{"formula": "PdNa2Cl6", "sg": "No. 148", "case": "2D sheet, 3-layer-thick film", "xc": "DFT-LDA", "calculated smallest direct gap [eV]": 1.616}
{"formula": "UN2", "sg": "Fm-3m", "case": "(111) surface, 15.1 Å film", "xc": "GGA-PBEsol", "calculated smallest direct gap [eV]": 0.883}
{"formula": "CaLiSb", "sg": "No. 62", "xc": "HSE", "calculated smallest direct gap [eV]": 1.112, "median energy of the optical transitions [eV]": 3.746}
{"formula": "Au2ThK2Te4", "sg": "No. 12", "case": "(010)-oriented surface, 9.1 Å thick film", "xc": "r²SCAN", "calculated smallest direct gap [eV]": 1.057}
{"formula": "Au2BaSiSe4", "sg": "No. 23", "case": "(001)-oriented surface, 8.2 Å thick film", "xc": "r²SCAN", "calculated smallest direct gap [eV]": 2.009}
{"formula": "AlIn2As2Sb", "sg": "No. 8", "case": "(010)-oriented surface, 6.5 Å thick film", "xc": "HSE12", "calculated smallest direct gap [eV]": 1.494}
{"formula": "Cd4PbTe5", "sg": "No. 44", "case": "(100)-oriented surface, 4.6 Å thick film", "xc": "DFT-LDA", "calculated smallest direct gap [eV]": 1.920}
{"formula": "cubic Ca2Sn", "sg": "Fm-3m", "xc": "PBEsol+D3(BJ)", "calculated smallest direct gap [eV]": 1.315, "experiment": "Ca2Sn (PbCl2 type, Pnma): band gap = 0.9 eV"}
{"formula": "CdCsAs", "case": "film with its surfaces parallel to the (100) planes, ~9 Å thick, indexed on the ordered crystal's axes, outermost As replaced by Sb", "xc": "DFT-LDA", "calculated smallest direct gap [eV]": 0.301}
{"formula": "CuBiS2", "sg": "R-3m", "case": "(11-20) surface, 8.3 Å film", "xc": "HSE", "calculated smallest direct gap [eV]": 2.467, "experiment": "bulk CuBiS2 (Pnma): band gap = 1.65 eV (approximate value)"}
{"formula": "IrNaS2", "sg": "No. 164", "case": "(10-10)-oriented surface, 15.7 Å thick film", "xc": "HSE", "calculated smallest direct gap [eV]": 1.210}
{"formula": "TiCaF6", "case": "film with its surfaces parallel to the (001) planes, ca. 8 Å thick, outermost fluorine exchanged for bromine", "xc": "r²SCAN", "calculated smallest direct gap [eV]": 3.014}